amorphous TiSi$_2$O$_6$ network, one NO molecule, at one cell's bottleneck, in a ring of 2 Ti, 4 Si and 6 O atoms, centred 1.88 Å from the nearest atom of the undisturbed glass, closest contact N to O 2.46 Å by rev-vdW-DF2 on r2SCAN+rVV10 geometries (remark: not checked against measurements; a learned potential made the glass; the search can miss sites where the gas takes an electron or reacts; counted from a lower form of the glass) -> migration energy E$_m$ (deepest site to the peak of the lowest-barrier path across the glass) 1.14 eV